Computed values

At the r2SCAN+rVV10 on rev-vdW-DF2 geometries level, an ordered monolayer of the amine C6H7N (R-NH2 → RNH2*, R = phenyl) on bare (110)-oriented RuAl surface (molecular coverage 3.19 nm⁻², 2 per periodic cell) (remark: not checked against measurements; r2SCAN+rVV10's magnetism here may be an artefact; a ring has leant over, and binds through its carbons) shows an energy change per molecule on reaction of the gas with the uncoated surface (negative if energy is released) of -1.68 eV.

At the BEEF-vdW on rev-vdW-DF2 geometries level, an ordered monolayer of the alkyne C10H18 (R-C≡CH → RCC* + ½ H2, R = octyl) on bare Al(111) substrate (molecular coverage 4.84 nm⁻², 1 per periodic cell) (remark: not checked against measurements; a thicker slab binds a little more weakly) shows an energy change per molecule on reaction of the gas with the uncoated surface (negative if energy is released) of -0.76 eV.